Task: estimate the r2SCAN+rVV10 result for a free-standing (101) film of 6 cation layers cut from polar orthorhombic (Pca21) Hf0.5Zr0.5O2 (polar axis c, Hf and Zr in alternate planes, bare) (remark: not checked against measurements; includes the effect of the field from its faces' net charge).
Answer: surface excess energy per unit area relative to the parent crystal, averaged over both sides 2.144 J/m^2 and relative energy ΔE referenced to monoclinic P21/c bulk 859.7 meV per cation

Task: estimate the CCSD(T)//ωB97X-D3(BJ) result for the gas-phase dissociation MgEt(OH) → Mg(OH) + C2H5 (remark: not checked against measurements).
Answer: bond dissociation energy (BDE) at 0 K 2.45 eV

Q: What does rev-vdW-DF2 give for an adlayer of atomic F on Si-terminated TaSi2(10-12) (1.53 nm² cell) (remark: the surface itself rearranges; lies above a mixture of thinner and denser layers in rev-vdW-DF2)?
A: The eΦ at an adsorbate coverage of 7.9 per nm² is 5.86 eV and the layer-averaged Bader charge of the adsorbates at a surface density of 7.9 nm⁻² is -0.85 e.

Task: estimate the transition-state theory on r2SCAN+rVV10 result for (cyclopentadienyl)tris(dimethylamido)hafnium adsorbed on a full inhibitor layer of benzotriazole (bound by benzotriazole → C6H5N3*; 2.0 per nm²) on bare W(110) (1.48 nm² cell, gas at 10 Pa) (remark: not checked against measurements; the adsorbed precursor has a lower state, perhaps behind a barrier; with estimated vibrations).
Answer: log10 θeq of the intact molecule at 250 °C, neglecting reactions -4.0

Task: estimate the transition-state theory on r2SCAN+rVV10 result for the reaction O-[C3H9Si]* + Hf(OtBu)4 → O-Hf(OtBu)3* + [C3H9Si]OtBu (Hf(OtBu)4 = tetrakis(tert-butoxo)hafnium) at a full inhibitor layer of (dimethylamino)trimethylsilane (bound by SiMe3(NMe2) + H* → SiC3H9* + C2H7N; 2.8 per nm²), less one molecule per cell, on amorphous SiO₂ with 4.1 OH/nm² (1.45 nm² cell, gas at 10 Pa) (remark: not checked against measurements; one patch of a glass that a learned potential made; the slab has a lower form; with estimated vibrations).
Answer: base-10 logarithm of the Arrhenius A factor for reaction from the adsorbed precursor state in s⁻¹ at 250 °C 10.7 and base-10 logarithm of the unimolecular rate constant from the adsorbed state in s⁻¹ at 250 °C -17.5

Q: What does RPBE//r2SCAN+rVV10 give for the reaction Br(g) → Br(surface) on initially clean Ru(0001) after adsorption of 15.9 Br atoms per nm² (0.76 nm² cell) (remark: r2SCAN+rVV10 missed its lab check; a rebuilt layer, which a real surface needn't reach)?
A: The mean energy of reaction for building up this coverage from zero is -1.72 eV.

Task: estimate the HSE06 on r2SCAN+rVV10 geometries result for polar orthorhombic (Pca21) HfO2 with Sc on 6.25% of the cation sites and compensating vacancies on 1.56% of the O sites ((111) film at -3% biaxial strain, one quasi-random Hf30Sc2O63 cell) (remark: not checked against measurements).
Answer: calculated E_gap (counting any defect levels) 5.0 eV

Q: What does rev-vdW-DF2 give for the band of the wag of SiH2 bonded to two Si (mixed with the twist of SiH2 bonded to two Si; one mode per cell) at the reacting site after the step Si2H6(g) → Si2H5* + H* (at the two atoms of one dimer (bare Si and bare Si)) on clean Si0.75Ge0.25(001)-2×1 (2.4 nm² cell) (remark: not checked against measurements; the product may have lower forms)?
A: The infrared band strength per cell for out-of-plane polarisation is 1.4 km/mol.

Task: estimate the rev-vdW-DF2 result for the reaction Ta(CH3)3Cl2* + AlCl3* → Ta(CH3)3Cl* + AlCl4* on Al-terminated Al3Ta(110) (remark: this method puts whole depositions too far uphill; an adsorbed state has a lower form, perhaps behind a barrier).
Answer: reaction energy for separately adsorbed reactants and products -1.65 eV

Task: estimate the r2SCAN result for an O atom (bonded to 4 In; 3.04 Å from the defect) (the lower in shift of 2 such) at an O vacancy holding two H (charge +2; as one H on metal and a hydroxyl; the missing O was bonded to 4 In; nearest metals In at 2.1 Å, In at 2.2 Å, In at 2.7 Å, In at 3.1 Å and In at 3.5 Å) in amorphous indium zinc oxide with an atomic In:Zn ratio of 2:1 (remark: not checked against measurements; a learned potential made the glass; without the cell's charged background, about 0.2 eV higher per unit of positive charge; with the core hole its sign may differ).
Answer: initial-state O 1s core-level binding energy shift relative to the O average in the defect-free film 0.08 eV and O 1s binding energy shift without final-state effects, relative to the same atom in the absence of the defect 0.01 eV

Task: estimate the r2SCAN result for Zn on C's site in C (space group Fd-3m) (in its lowest form at each charge).
Answer: ΔV_rel (q = -2, EF = EV) 10.6 Å3, relaxation volume for q = -2, EF at the CBM 9.0 Å3, strain derivative of the defect formation energy, dE_f/dε, for biaxial tension in the (001) plane, q = -2, EF at the VBM -535 meV/% and dE^f/dε under [110] uniaxial tension, charge state -2, EF = EV -264 meV/%

Task: estimate the HSE06 ΔSCF result for an O atom (bonded to 2 Si at 1.62 Å with an angle of 148°; 5.5 Å into the amorphous SiO2 from the interface) in a stack of SiO2 on Si(001) under 1.5% biaxial tension (remark: atoms' shifts narrowly missed their lab check; one small model of the interface).
Answer: ΔEB(O 1s) referenced to the average line position inside the a-SiO₂ layer 0.06 eV

Q: What does r2SCAN+rVV10 give for an adsorbed nickel cluster of 6 atoms on clean MgO(100) (unreacted with the surface) (remark: this method missed its lab check; the flat form isn't level)?
A: The energy of the heaped or upright form less the flat-lying form is -1.06 eV.

Q: What does HSE06-D3//r2SCAN+rVV10 give for MoCl5 adsorbed on β-Si3N4(0001) with 6.0 F and 6.0 NH per nm² (coverage 0.67 per nm², intact) (remark: not checked against measurements)?
A: The Ead (negative values indicate attraction to the surface) is -0.75 eV.

Task: estimate the HSE06 result for Ru on Zn's site in wurtzite ZnO (space group P63mc) (in its lowest form at each charge) (remark: not checked against measurements).
Answer: minimum eigenvalue of the elastic dipole tensor P(q = +2), electron chemical potential at the VBM (positive for a defect that expands the host) 6.0 eV, middle of the three eigenvalues of the elastic dipole P, charge state q = +2, Fermi level pinned at the VBM, P > 0 for expansion 11.0 eV and P_max(q = +2, EF = E_VBM), largest eigenvalue of the elastic dipole tensor (positive = expansion) 11.0 eV

Q: What does DD-PBE0 on HSE06 geometries give for the point defect Co_Hf in m-hafnium(IV) oxide (charge 0, spin 5/2, about C1 symmetry, nucleus: O with 3 Hf at 2.13 to 2.25 Å and 1 Co at 2.14 Å, 2.14 Å from the atom with the most spin) (remark: a lower, rearranged state exists)?
A: The isotropic hyperfine parameter a for ¹⁷O is -8.48 MHz, the ¹⁷O axial hyperfine parameter b with A∥ = a + 2b is -2.53 MHz, the ¹⁷O quadrupole coupling constant is -1.46 MHz and the spin density integrated over the atom's Voronoi cell is 0.078 electrons.

Task: estimate the B2GP-PLYP-D3(BJ)//ωB97X-D3(BJ) result for the gas-phase EI fragmentation C₂F₃ + e⁻ → [C₂F₂]⁺ + F + 2e⁻ (parent molecule: trifluorovinyl radical) (remark: not checked against measurements).
Answer: reaction threshold energy from thermochemistry at 0 K 14.07 eV

Task: estimate the r2SCAN result for H interstitial near the amorphous HfO₂/amorphous Al₂O₃ interface (4.5 Å into the amorphous HfO2 from interface 2, bonded to 1 O at charge +1, bonded to 2 Hf at charge -1) (remark: one site in one model; a metastable level in HSE06; the H stays a proton, with its electrons on the stack's own atoms; the same calculation in HSE06 missed its lab check).
Answer: thermodynamic transition level ε(+1/0) relative to the valence band maximum of amorphous HfO₂ 3.95 eV

Q: What does PBE0-D3(BJ) give for the gas-phase reaction WO(NMe2)4 → W(O)H(NMe2)3 + MeN=CH2 (remark: not checked against measurements)?
A: The single-step enthalpy barrier at 298 K is 169.0 kJ/mol and the entropy of activation at 298 K and 1 bar (one step) is -23 J/(mol K).

Q: What does transition-state theory on r2SCAN+rVV10 give for MoOCl4 adsorbed on a full inhibitor layer of butanethiol (bound by BuSH → C4H9S* + ½ H2; 5.9 per nm²), less one molecule per cell, on bare Mo(110) (1.54 nm² cell, gas at 10 Pa) (remark: not checked against measurements; the inhibitors move aside, over an unknown barrier; with estimated vibrations)?
A: The log10 θeq of the intact molecule at 400 °C, neglecting reactions is 0.0.

Task: estimate the HSE06 result for an adatom of Se on free-standing monolayer 2H-MoSe2 (remark: not checked against measurements).
Answer: E_f(q = 0), referenced to bulk Se 1.31 eV, formation energy in charge state 0 with the chemical potentials at the Mo-rich limit 2.47 eV and formation energy in charge state 0 with the chemical potentials at the Se-rich limit 1.31 eV

Q: What does RPBE//r2SCAN+rVV10 give for the reaction H* + H* → H2(g) (recombinative desorption) at two bonded surface atoms (Ga-H and As-H) on otherwise unpassivated Al₀.₅Ga₀.₅As(110) surface (1.36 nm² cell) (remark: not checked against measurements; one random arrangement of the alloy)?
A: The net reaction energy to the desorbed, separated products is -0.19 eV, the reaction energy with products still adsorbed is -0.11 eV and the desorption energy of the gaseous product is -0.08 eV.

Task: estimate the RPBE//rev-vdW-DF2 result for the reaction Co(Cp)* → Co(cyclo[CCHCHCHCH])* + H* on Co(0001) (remark: this method puts whole depositions too far uphill).
Answer: reaction energy for separately adsorbed reactants and products 0.84 eV

Task: estimate the PBEsol ΔSCF on r2SCAN+rVV10 geometries result for an O atom (in CO2; bonded to C, and to 2 Zn of the surface) of reacted CO2 (turned into CHO3 (with OH from the slab, on In and Zn)) on amorphous InGaZnO₄ with 6.9 OH groups/nm² (coverage 0.86 per nm²) (remark: not checked against measurements; one small patch, and a learned potential made the glass; the surface is metastable, as it has a lower form; other products may be lower).
Answer: chemical shift ΔEb of the oxygen 1s binding energy relative to oxygen bonded to carbon in CO₂ vapour -4.38 eV

Q: What does r2SCAN+rVV10//rev-vdW-DF2 give for an adlayer of atomic Ti on Si/Ti-terminated C54-TiSi2(131) (axes a < b < c) (1.11 nm² cell) (remark: not checked against measurements)?
A: The E_f per adsorbate at 0.9 nm⁻² (average, referenced to bulk Ti) is 0.21 eV.

Task: estimate the r2SCAN-D4//ωB97X-D3(BJ) result for the gas-phase EI fragmentation NbOF₃ + e⁻ → [NbOF₂]⁺ + F + 2e⁻ (remark: not checked against measurements).
Answer: reaction threshold energy from thermochemistry at 0 K 15.03 eV

Task: estimate the LAK on r2SCAN geometries result for an In atom (neighbours O at 2.05, 2.11, 2.24 and 2.26 Å; nearest metal Ga at 2.93 Å; 1.87 Å from the defect) with the most spin in its sphere at an O vacancy (charge +1; the missing O was bonded to 3 In and 1 Ga; nearest metals In at 1.9 Å, In at 2.1 Å, Ga at 2.4 Å, In at 2.6 Å and In at 3.8 Å) in amorphous In-Ga oxide (In:Ga = 1:1) (remark: a learned potential made the glass; this form is never the stable one in HSE06).
Answer: integrated s spin density within the atom's PAW sphere 0.110 electrons, p-orbital spin population in the atom's PAW sphere 0.098 electrons and l = 2 spin population in the atom's PAW augmentation sphere 0.000 electrons

Q: What does PBEsol ΔSCF on r2SCAN+rVV10 geometries give for a Hf atom (in Cl3Hf; bonded to 3 Cl, and to 2 Si of the surface) of the adsorbed product of the step HfCl4 → HfCl3* + Cl* on bare Si(100), with buckled dimers (p(2×2)) (coverage 0.85 per nm²) (remark: its lab check passed, but had no case like this; its calibration, in a metal, may not carry over; the product may have lower forms; less sure, as electrons probably drifted into a level that the hole pulls down; less sure for a transition metal in a compound)?
A: The Hf 4f7/2 BE (vs. E_vac of the adsorbate-free surface, one-point calibration to experiment) is 21.07 eV.

Q: What does LC-ωPBE-D3(BJ)/SMD//B3LYP-D4 give for the oxidative attack of H₂O₂ on the Si–Ge bond of the SiH₂(OH)–GeH₃ cluster model of SiGe in water (3 further explicit waters, etchant at 1 mol/L, multistep oxidation) (remark: this method missed its lab check; ωB97M-V's barriers for Ge and SiGe are far above those from measured etch rates)?
A: The free energy of activation ΔG_act (25 °C, max. rise from reactants or any prior minimum) is 108.4 kJ/mol and the log10(k_Eyring/s⁻¹) per bond at 25 °C with 1 mol/L etchant is -6.2.

Task: estimate the ωB97M-V//ωB97X-D3(BJ) result for gaseous SiF2(NH3) (name: amminedifluorosilicon) (remark: not checked against measurements; the ion is at best metastable).
Answer: vertical detachment energy (VDE) of the anion as a loosely bound fragment complex 0.64 eV

Task: estimate the PBEsol result for the point defect H_O in wurtzite beryllium monoxide (space group P6₃mc) (charge -1, H relaxed off the site, like an interstitial beside a vacancy).
Answer: H–O distance (3rd to 4th nearest O among the neighbors of H and of its initial site) 2.03 Å, longitudinal spring constant between hydrogen and its 3rd through 4th nearest oxygen atoms among the neighbors of its relaxed and initial positions 5.0 eV/Å², hydrogen–oxygen separation for the 5th closest O in the combined coordination environment of H and its unrelaxed site 2.12 Å, radial force constant for the 5th shortest H–O contact (counting O atoms neighbouring H or its unrelaxed site) 3.2 eV/Å², d(H–Be) for the 4th–5th nearest Be atoms among those neighbouring H or its original site 2.93 Å and H–Be stretching force constant for the 4th to 5th nearest Be among the neighbors of H and of its initial site 0.1 eV/Å²

Task: estimate the DD-PBE0 result for an interstitial O2 molecule in amorphous In-Ga-Zn oxide (In:Ga:Zn = 3:1:1) (mean over sites beside voids) (remark: a learned potential made the glass; not checked against measurements, and a related check on crystals missed).
Answer: (0/2-) charge transition level below the CBM 0.53 eV, (0/1-) charge transition level below the CBM 0.66 eV and (1-/2-) charge transition level below the CBM 0.41 eV